Calculated properties

HfMo2Nb2 in Cmcm was studied in r2SCAN, where its mean Bader charge (Hf) equals 1.04 e, its mean Bader charge (Nb) equals 0.29 e and its mean Bader charge (Mo) equals -0.82 e.
Within r2SCAN, AcO6PdPt in P-31c is found to have a states at Fermi level with spin-orbit coupling of 0.59 per eV per atom.